Q: What does r2SCAN+rVV10 give for ThTiBr8 in Cm?
A: The calculated Kane parameter E_p for the transition across the lowest direct bandgap is 0.01 eV.

Task: estimate the r2SCAN+rVV10 result for MgGa₂Se₄ in P3̄m1.
Answer: calculated Kane parameter E_p for the transition across the lowest direct bandgap 0.79 eV

Q: What does DFT-r2SCAN give for Mo₂Sb₃BO₁₂ in C2/c?
A: The calculated Kane parameter E_p for the transition across the lowest direct bandgap is 0.10 eV.

Task: estimate the r2SCAN+rVV10 result for Nb₃TeBr₇ in P3m1.
Answer: calculated Kane parameter E_p for the transition across the lowest direct bandgap 0.07 eV

Task: estimate the r2SCAN+rVV10 result for SrInPO₄ in Pnma.
Answer: calculated Kane parameter E_p for the transition across the lowest direct bandgap 2.90 eV

Task: estimate the DFT-r2SCAN result for NaSbO₂ in C2/c.
Answer: calculated Kane parameter E_p for the transition across the lowest direct bandgap 0.00 eV

Task: estimate the DFT-r2SCAN result for Ba₂CaSeO₆ in Fm3̄m.
Answer: calculated Kane parameter E_p for the transition across the lowest direct bandgap 0.00 eV

Task: estimate the r2SCAN+rVV10 result for Cs₂Sn₂S₅ in P4̄3m.
Answer: calculated Kane parameter E_p for the transition across the lowest direct bandgap 0.00 eV

Task: estimate the r2SCAN+rVV10 result for beta-LiAsSe₂.
Answer: calculated Kane parameter E_p for the transition across the lowest direct bandgap 1.20 eV and calculated energy of the absorption threshold above the fundamental gap 0.15 eV

Q: What does DFT-r2SCAN give for rock salt SrS in Fm3̄m?
A: The calculated Kane parameter E_p for the transition across the lowest direct bandgap is 3.90 eV.

Q: What does DFT-r2SCAN give for RbBe2F5 in C2 (gap: HSE06, wavelength: 589, thickness: 500)?
A: The calculated Kane parameter E_p for the transition across the lowest direct bandgap is 0.74 eV.

Task: estimate the DFT-r2SCAN result for chalcopyrite-type LiPN₂.
Answer: calculated Kane parameter E_p for the transition across the lowest direct bandgap 0.00 eV

Q: What does r2SCAN+rVV10 give for GaO in Pbca?
A: The calculated Kane parameter E_p for the transition across the lowest direct bandgap is 4.48 eV.

Q: What does DFT-r2SCAN give for BS₂ in P2₁/c?
A: The calculated Kane parameter E_p for the transition across the lowest direct bandgap is 0.03 eV.

Task: estimate the DFT-r2SCAN result for Sr₃Al₂O₆ in I4/mmm.
Answer: calculated Kane parameter E_p for the transition across the lowest direct bandgap 0.00 eV

Task: estimate the DFT-r2SCAN result for BSeBr in Pnma (gap: HSE06, wavelength: 589, thickness: 500).
Answer: calculated Kane parameter E_p for the transition across the lowest direct bandgap 2.28 eV

Q: What does DFT-r2SCAN give for Sn(NH₂)I in Immm?
A: The calculated Kane parameter E_p for the transition across the lowest direct bandgap is 0.00 eV and the calculated energy of the absorption threshold above the fundamental gap is 0.01 eV.

Task: estimate the r2SCAN+rVV10 result for Li₂HgSiTe₄ in I4̄2m (gap: HSE06, wavelength: 2000, thickness: 500).
Answer: calculated Kane parameter E_p for the transition across the lowest direct bandgap 3.29 eV

Q: What does r2SCAN+rVV10 give for Ba₃Al₂Te₆ in C2/c?
A: The calculated Kane parameter E_p for the transition across the lowest direct bandgap is 0.00 eV.

Q: What does r2SCAN+rVV10 give for P4S3 in R3m?
A: The calculated Kane parameter E_p for the transition across the lowest direct bandgap is 0.00 eV.

Q: What does r2SCAN+rVV10 give for TcF₇ in Aea2?
A: The calculated Kane parameter E_p for the transition across the lowest direct bandgap is 0.01 eV.

Task: estimate the r2SCAN+rVV10 result for cubic CsGeCl3 in Pm-3m.
Answer: calculated Kane parameter E_p for the transition across the lowest direct bandgap 10.59 eV

Q: What does DFT-r2SCAN give for ZnSe₂O₅ in Pbcn?
A: The calculated Kane parameter E_p for the transition across the lowest direct bandgap is 0.00 eV.

Task: estimate the DFT-r2SCAN result for InGa₃Se₃S in P3m1.
Answer: calculated Kane parameter E_p for the transition across the lowest direct bandgap 3.05 eV and calculated energy of the absorption threshold above the fundamental gap 0.54 eV

Task: estimate the DFT-r2SCAN result for CsAg₂HS₂ in P3m1.
Answer: calculated Kane parameter E_p for the transition across the lowest direct bandgap 1.90 eV and calculated energy of the absorption threshold above the fundamental gap 0.07 eV

Task: estimate the DFT-r2SCAN result for Ag₂SrO₂ in I4₁/amd.
Answer: calculated Kane parameter E_p for the transition across the lowest direct bandgap 0.00 eV and calculated energy of the absorption threshold above the fundamental gap 0.58 eV

Q: What does r2SCAN+rVV10 give for Li₄Br₃Cl in Pm3̄m (gap: HSE06, wavelength: 193, thickness: 500)?
A: The calculated Kane parameter E_p for the transition across the lowest direct bandgap is 12.45 eV.

Task: estimate the r2SCAN+rVV10 result for β-Ga₂Se₃ in Cc.
Answer: calculated Kane parameter E_p for the transition across the lowest direct bandgap 2.77 eV and calculated energy of the absorption threshold above the fundamental gap 0.23 eV

Q: What does DFT-r2SCAN give for GaS in R3̄m?
A: The calculated Kane parameter E_p for the transition across the lowest direct bandgap is 2.63 eV and the calculated energy of the absorption threshold above the fundamental gap is 0.45 eV.

Task: estimate the DFT-r2SCAN result for ScAcO₃ in R3̄c.
Answer: calculated Kane parameter E_p for the transition across the lowest direct bandgap 0.11 eV

Task: estimate the DFT-r2SCAN result for Hg₃BO₃ in R3̄.
Answer: calculated Kane parameter E_p for the transition across the lowest direct bandgap 1.75 eV

Task: estimate the r2SCAN+rVV10 result for Rb₂TeI₂Cl₄ in I4/mmm.
Answer: calculated Kane parameter E_p for the transition across the lowest direct bandgap 2.51 eV